Calculated properties

hexagonal Na<sub>3</sub>P, (0001) facet, 13.3 Å thick film | DFT (PBE) | surface energy: 0.32 J/m2
CrKRb<sub>2</sub>F<sub>6</sub> (Fm-3m), (1 1 0) facet, 6.3 Å thick film | PW91 (remark: doubtful: it includes the strain energy of another functional's geometry) | surface energy: 0.37 J/m2
marcasite-type RuAs<sub>2</sub>, (1 0 0) facet, 8.1 Å thick film | PET-MAD-S 1.6 (machine-learned potential) | surface energy: 2.10 J/m2
body-centered tetragonal In, (0 0 1) facet, 10.8 Å thick film | DFT (PBEsol) | surface energy: 0.58 J/m2; vs measured: In (I4/mmm): mean surface energy = 0.63 J/m² (generally measured just below melting point)
W2Mo3 (C2/m), (110) surface, 12.6 Å film | DFT (PBEsol) | surface energy: 3.68 J/m2
GeSiO<sub>4</sub> (Cmmm), (1 0 0) facet, 9.1 Å thick film | MACE-MPA-0 (machine-learned potential) | surface energy: 1.20 J/m2
CrNbO4 (I-4m2), (100) surface, 5.8 Å film | DFT (r2SCAN) | surface energy: 1.26 J/m2
In4AlP5 (Imm2), (100) surface, 8.3 Å film | DFT (PBE) | surface energy: 0.62 J/m2
marcasite RuP<sub>2</sub>, (1 0 0) facet, 7.7 Å thick film | CHGNet 0.3.0 (machine-learned potential) | surface energy: 1.12 J/m2
Sn2Si3CGe4 (Imm2), (010) surface, 4.0 Å film | PET-OMat-S (machine-learned potential) | surface energy: 0.67 J/m2
TiHfSi<sub>4</sub> (Amm2), (0 1 0) facet, 3.6 Å thick film | DFT (PBE) | surface energy: 1.95 J/m2
NaYAsBr (R3m), (11-20) surface, 4.1 Å film | PET-OMat-S (machine-learned potential) | surface energy: 0.49 J/m2
antifluorite SnMg<sub>2</sub> (Fm-3m), (1 1 1) facet, 7.8 Å thick film | DFT (r2SCAN) | surface energy: 0.51 J/m2
WMo2N3 (P-6m2), (11-20) surface, 5.7 Å film | DFT (PBEsol) | surface energy: 2.19 J/m2
rock-salt SnSe (Fm-3m), (0 0 1) facet, 8.9 Å thick film | DFT (PBEsol) | surface energy: 0.30 J/m2
N-melilite La<sub>2</sub>Si<sub>3</sub>N<sub>4</sub>O<sub>3</sub>, (1 0 0) facet, 7.8 Å thick film | DFT (PBEsol) | surface energy: 2.22 J/m2